compound; symmetry; case; theory; remark; result
tetragonal LaMn₂Al₂C; P4/mmm; neutral C on the Al site (C_{Al}), simulation box of 24 atoms; r2SCAN; doubtful: the cell may not be fully relaxed; "net μ_spin per cell 17.54 μ_B; maximum site-projected spin moment 2.523 μ_B"
scheelite-type YVO₄; -; Cu-for-vanadium substitution (Cu_{V}), 1-in-4 replacement; r2SCAN; -; "net μ_spin per cell 4 μ_B; maximum site-projected spin moment 0.983 μ_B"
monoclinic TeSO₄; Cc; N-for-O substitution (N_{O}) (site 2 of 4), 1-in-16 replacement; r2SCAN; -; "net μ_spin per cell 1 μ_B; maximum site-projected spin moment 0.184 μ_B"
Zn3Se2Te; P3m1; neutral Cu interstitial, 24-atom cell; PBEsol; doubtful; "net μ_spin per cell 0.000 μ_B; maximum site-projected spin moment 0.000 μ_B"
monoclinic Bi₂MnNiO₆; P2₁/c; Sb-for-Bi substitution (Sb_{Bi}), 1-in-8 replacement; PBEsol; -; "net μ_spin per cell 20 μ_B; maximum site-projected spin moment 2.611 μ_B"
rhombohedral MgCd₅Te₆; R3; neutral Cd vacancy defect (Vac_{Cd}) (site 3 of 3), simulation box of 24 atoms; PBEsol; doubtful: the moment doesn't fit the electron count, so bands are partly filled on this k-mesh; "net μ_spin per cell 0.954 μ_B; maximum site-projected spin moment 0.114 μ_B"
trigonal RbMnO₆I; P312; neutral O vacancy defect (Vac_{O}), simulation box of 27 atoms; PBEsol; -; "net μ_spin per cell 9 μ_B; maximum site-projected spin moment 2.258 μ_B"
tetragonal MgHgZn₂Te₄; I4̄; Ga-for-Zn substitution (Ga_{Zn}) (site 1 of 2), 1-in-8 replacement; r2SCAN+rVV10; doubtful; "net μ_spin per cell 0.209 μ_B; maximum site-projected spin moment 0.037 μ_B"
monoclinic In₃Ga₂AlP₆; Pm; neutral Ga vacancy defect (Vac_{Ga}) (site 2 of 2), simulation box of 24 atoms; PBEsol+D3(BJ); doubtful: the moment doesn't fit the electron count, so bands are partly filled on this k-mesh; "net μ_spin per cell 0.810 μ_B; maximum site-projected spin moment 0.105 μ_B"
orthorhombic MgSiN2; Pna21; Au substituting for Si, 25% Au; r2SCAN+D3(BJ); doubtful: the moment doesn't fit the electron count, so bands are partly filled on this k-mesh; "net μ_spin per cell 0.504 μ_B; maximum site-projected spin moment 0.116 μ_B"
triclinic Na₂Ba₂UO₂S₄; P1̄; Cd-for-Na substitution (Cd_{Na}), Cd doping level: 25%; PBEsol+SOC; doubtful: the moment doesn't fit the electron count, so bands are partly filled on this k-mesh; "net μ_spin per cell 0.668 μ_B; maximum site-projected spin moment 0.446 μ_B; magnitude of the largest atomic orbital magnetic moment 0.581 μ_B"
trigonal InSiTe₃; P3̄1m; Re-for-Si substitution (Re_{Si}), Re doping level: 16.7%; LDA; doubtful; "net μ_spin per cell 0.006 μ_B; maximum site-projected spin moment 0.003 μ_B"
tetragonal MgSe; P4₂/mnm; Bi-for-Se substitution (Bi_{Se}), 1-in-16 replacement; MS2; -; "net μ_spin per cell 1 μ_B; maximum site-projected spin moment 0.339 μ_B"
LaInO3; P21/m; neutral La vacancy, 30-atom cell; mTASK; -; "net μ_spin per cell 3 μ_B; maximum site-projected spin moment 0.712 μ_B"
rhombohedral SnS₂; R3̄m; Ir-for-Sn substitution (Ir_{Sn}) (site 1 of 2), 1-in-12 replacement; r2SCAN+D3(BJ); -; "net μ_spin per cell 1 μ_B; maximum site-projected spin moment 0.394 μ_B"
hexagonal Ca₂NCl; P6₃/mmc; neutral Cl vacancy defect (Vac_{Cl}), simulation box of 32 atoms; r2SCAN; -; "net μ_spin per cell 1 μ_B; maximum site-projected spin moment 0.017 μ_B"
Cd3Zn4S3Te4; R3m; Bi substituting for S (site 2 of 3), 1 in 9; PBEsol; doubtful: it relaxed to a cell whose proportions differ from the given one's by over 8%; "net μ_spin per cell 0.171 μ_B; maximum site-projected spin moment 0.025 μ_B"
monoclinic MgZrGe₂O₇; C2; neutral interstitial H atom (Hᵢ), simulation box of 33 atoms; PBEsol; -; net μ_spin per cell 1 μ_B
AgCu2BiF8; I422; Cr substituting for Cu, 1 in 4; PBEsol; doubtful: the moment doesn't fit the electron count, so bands are partly filled on this k-mesh; "net μ_spin per cell 6.127 μ_B; maximum site-projected spin moment 2.896 μ_B"
B20 PtAl; P213; Mn substituting for Pt, 3.12% Mn; HSE06; doubtful; net μ_spin per cell 4.425 μ_B
zircon-type LuVO₄; I4₁/amd; Cd-for-vanadium substitution (Cd_{V}), 1-in-6 replacement; PBEsol; doubtful: the moment doesn't fit the electron count, so bands are partly filled on this k-mesh; "net μ_spin per cell 1.667 μ_B; maximum site-projected spin moment 0.285 μ_B"
rhombohedral Ba₂LaRuO₆; R3̄; Ca-for-Ba substitution (Ca_{Ba}), 1-in-6 replacement; r2SCAN+rVV10; not the ground state; "net μ_spin per cell 9 μ_B; maximum site-projected spin moment 1.805 μ_B"
orthorhombic BaSnO₃; Imma; Ga-for-Sn substitution (Ga_{Sn}), 1-in-6 replacement; HSE06; doubtful; "net μ_spin per cell 0.000 μ_B; maximum site-projected spin moment 0.113 μ_B"
trigonal Na₂ZrF₆; P3̄1m; neutral interstitial Zr (Zrᵢ), simulation box of 27 atoms; LDA; -; "net μ_spin per cell 2 μ_B; maximum site-projected spin moment 0.665 μ_B"
rhombohedral SnSb₂Te₄; R3̄m; Pt-for-Sn substitution (Pt_{Sn}), 1-in-4 replacement; r2SCAN+rVV10; doubtful: the moment doesn't fit the electron count, so bands are partly filled on this k-mesh; "net μ_spin per cell 1.103 μ_B; maximum site-projected spin moment 0.251 μ_B"
tetragonal Sr₂RhCoSi₂; P4̄m2; neutral Co on the Si site (Co_{Si}), simulation box of 24 atoms; r2SCAN+rVV10; doubtful; net μ_spin per cell 3.746 μ_B
orthorhombic Y₃RuO₇; C222₁; Lu-for-Y substitution (Lu_{Y}) (6-fold site), 1-in-12 replacement; r2SCAN; not the ground state; "net μ_spin per cell 12 μ_B; maximum site-projected spin moment 1.781 μ_B"
monoclinic La₄Y₂O₉; Cm; neutral La vacancy defect (Vac_{La}) (site 1 of 4), simulation box of 30 atoms; r2SCAN+D3(BJ)-ATM; -; "net μ_spin per cell 3 μ_B; maximum site-projected spin moment 0.685 μ_B"
tetragonal LuSi₂NbO₈; I4̄; neutral Si vacancy defect (Vac_{Si}) (site 1 of 2), simulation box of 60 atoms; EV93; -; "net μ_spin per cell 4.003 μ_B; maximum site-projected spin moment 0.607 μ_B"
rhombohedral SrCa₂TeO₆; R3̄; neutral Sr vacancy defect (Vac_{Sr}), simulation box of 40 atoms; r2SCAN; -; "net μ_spin per cell 2 μ_B; maximum site-projected spin moment 0.298 μ_B"
monoclinic ScInF₄; C2/c; Hg-for-In substitution (Hg_{In}), 1-in-6 replacement; LDA; -; "net μ_spin per cell 0.941 μ_B; maximum site-projected spin moment 0.406 μ_B"
scheelite-type CaMoO₄; -; Hf-for-Ca substitution (Hf_{Ca}), 1-in-4 replacement; r2SCAN+rVV10; -; net μ_spin per cell 2 μ_B